Simulation summary

MoOBr adsorbed on Mo(321)
functional: RPBE//rev-vdW-DF2
remark: the same calculation in rev-vdW-DF2 missed its lab check on binding energies; some starts fell apart, so it may be short-lived
harmonic free energy of adsorption at 10 Pa (200 °C): -4.07 eV
harmonic free energy of adsorption at 10 Pa (300 °C): -3.77 eV
harmonic free energy of adsorption at 10 Pa (400 °C): -3.48 eV

surface-bound PF3 on IrSi (011) in the b < a < c axis setting, Si-terminated
functional: r²SCAN+rVV10//rev-vdW-DF2
remark: the same calculation in rev-vdW-DF2 missed its lab check on binding energies
harmonic free energy of adsorption at 10 Pa (200 °C): -0.41 eV
harmonic free energy of adsorption at 10 Pa (300 °C): -0.16 eV
harmonic free energy of adsorption at 10 Pa (400 °C): 0.09 eV

CH2CHCHCH2* on Ru(0001)
functional: RPBE//rev-vdW-DF2
remark: the same calculation in rev-vdW-DF2 missed its lab check on binding energies
harmonic free energy of adsorption at 10 Pa (200 °C): 0.29 eV
harmonic free energy of adsorption at 10 Pa (300 °C): 0.58 eV
harmonic free energy of adsorption at 10 Pa (400 °C): 0.86 eV

CH4 adsorbate on CoSi2(111), Si-terminated
functional: optB88-vdW//rev-vdW-DF2
remark: the same calculation in rev-vdW-DF2 missed its lab check on binding energies
harmonic free energy of adsorption at 10 Pa (200 °C): 0.60 eV
harmonic free energy of adsorption at 10 Pa (300 °C): 0.74 eV
harmonic free energy of adsorption at 10 Pa (400 °C): 0.88 eV

CH2CHI* on Rh(111)
functional: r²SCAN+rVV10//rev-vdW-DF2
remark: the same calculation in rev-vdW-DF2 missed its lab check on binding energies; some starts fell apart, so it may be short-lived; the slab's lower magnetic state isn't used
harmonic free energy of adsorption at 10 Pa (200 °C): -1.19 eV
harmonic free energy of adsorption at 10 Pa (300 °C): -0.93 eV
harmonic free energy of adsorption at 10 Pa (400 °C): -0.66 eV

SiH3I adsorbed on Ru/Si-terminated CsCl-type RuSi(110)
functional: rev-vdW-DF2
remark: this method missed its lab check on binding energies; a pose with a barely broken bond is lower; some starts fell apart, so it may be short-lived
harmonic free energy of adsorption at 10 Pa (200 °C): -0.53 eV
harmonic free energy of adsorption at 10 Pa (300 °C): -0.27 eV
harmonic free energy of adsorption at 10 Pa (400 °C): -0.02 eV

CH3CH2CH3 on the mixed aluminum/scandium-terminated Al3Sc (111) surface
functional: optB88-vdW//rev-vdW-DF2
remark: the same calculation in rev-vdW-DF2 missed its lab check on binding energies
harmonic free energy of adsorption at 10 Pa (200 °C): 0.65 eV
harmonic free energy of adsorption at 10 Pa (300 °C): 0.86 eV
harmonic free energy of adsorption at 10 Pa (400 °C): 1.08 eV

CF3CHO* on Ir(111)
functional: rev-vdW-DF2
remark: this method missed its lab check on binding energies
harmonic free energy of adsorption at 10 Pa (200 °C): 0.29 eV
harmonic free energy of adsorption at 10 Pa (300 °C): 0.58 eV
harmonic free energy of adsorption at 10 Pa (400 °C): 0.86 eV